Task: estimate the r²SCAN result for CaCuZn11 [C2/m, no. 12].
Answer: mean Bader basin volume (Ca) 13.5 Å³, mean Bader basin volume (Cu) 14.1 Å³ and mean Bader basin volume (Zn) 15.3 Å³